Computed values

At the DFT (r2SCAN) level, N7 O14 Ti15 (#147) shows an incompressibility of 138 GPa. At the DFT (r2SCAN) level, TaNi13Pd2Al4 (P42/m) shows an incompressibility of 208 GPa. According to DFT (r2SCAN), Ga1 Ge1 Pt2 (#14) has an incompressibility of 159 GPa. At the DFT (r2SCAN) level, ThPd5Cd2 (P4/mmm) shows an incompressibility of 138 GPa. According to DFT (r2SCAN), Al4 Cu1 Na2 Si2 (#139) has an incompressibility of 54 GPa. At the DFT (r2SCAN) level, Ni3Cu6Ag2Au2Al6 (Cmmm) shows an incompressibility of 149 GPa. According to DFT (r2SCAN), Be1 O7 Pb2 Si2 (#15) has an incompressibility of 92 GPa. According to DFT (r2SCAN), N6 Ti5 (#65) has an incompressibility of 264 GPa. According to DFT (r2SCAN), Ge2 Ru2 Sm1 (#139) has an incompressibility of 141 GPa. At the r²SCAN+U level, CaNiGe2O6 (C2/c) shows an incompressibility of 114 GPa. At the DFT (r2SCAN) level, Y23AgAl8O48 (Pm) shows an incompressibility of 143 GPa. According to DFT (r2SCAN), As8 Au2 Cu1 La4 (#3) has an incompressibility of 71 GPa. At the r²SCAN+rVV10 level, Al15 In16 Mo1 Sb31 Te1 (#8) shows an incompressibility of 51 GPa. According to DFT (r2SCAN), B2 Co2 Fe3 (#65) has an incompressibility of 212 GPa. At the r²SCAN+U level, orthorhombic YFeO3 (#62) shows an incompressibility of 194 GPa. At the DFT (r2SCAN) level, Ir2 Pr1 Zr2 (#139) shows an incompressibility of 136 GPa. At the DFT (r2SCAN) level, BaSrC3 (P21/m) shows an incompressibility of 55 GPa. At the r²SCAN+rVV10 level, Au3 Ba3 C16 (#25) shows an incompressibility of 101 GPa. According to DFT (r2SCAN), Al12 Ti1 (#65) has an incompressibility of 99 GPa. According to DFT (r2SCAN), Ag2 Al5 Ti1 (#129) has an incompressibility of 112 GPa. At the DFT (r2SCAN) level, Cu1 Gd1 K1 O6 W1 (#4) shows an incompressibility of 75 GPa. According to r²SCAN+U, La1 Ni1 O6 Sr1 Ta1 (#7) has an incompressibility of 160 GPa. According to DFT (r2SCAN), Ca9 Mg4 Sb9 (#55) has an incompressibility of 39 GPa. At the r²SCAN+U level, Mn4 O9 Sb2 (#158) shows an incompressibility of 159 GPa. According to DFT (r2SCAN), BaAu2SnSe4 (P-421c) has an incompressibility of 30 GPa. At the DFT (r2SCAN) level, Ba6 Mg1 O26 Sr20 (#8) shows an incompressibility of 80 GPa. At the r²SCAN+rVV10 level, Cl2 I2 Ta1 (#71) shows an incompressibility of 19 GPa. According to DFT (r2SCAN), Al34 B1 Gd1 N36 (#156) has an incompressibility of 199 GPa. According to r²SCAN+U, Mo1 O3 (#19) has an incompressibility of 39 GPa. At the DFT (r2SCAN) level, O2 Y3 (#164) shows an incompressibility of 76 GPa. According to DFT-PBEsol, Co1 Si1 Ta1 (#62) has an incompressibility of 251 GPa. According to DFT (r2SCAN), Co1 Cu1 Ru1 (#156) has an incompressibility of 215 GPa.